Simulation summary

| Compound | Symmetry | Theory | Band-gap ZPR with r2SCAN phonons [meV] | Zero-point plus thermal band-gap renormalisation at room temperature (r²SCAN phonons) [meV] | Slope of Eg(T) near 300 K with phonons from r2SCAN [meV/K] |
|---|---|---|---|---|---|
| MgZn3O4 | Pmn21 | r²SCAN's harmonic phonons, and in part a learned potential's expansion of a structure that it relaxed and DFT didn't | -305 | -377 | -0.454 |
| CuLuO2 | #166 | r²SCAN's harmonic phonons, and in part a learned potential's expansion of a structure that it relaxed and DFT didn't | -369 | -542 | -0.856 |
| LiCuCdGeS4 | I-4 | r²SCAN's harmonic phonons, and in part a learned potential's expansion of a structure that it relaxed and DFT didn't | -142 | -258 | -0.619 |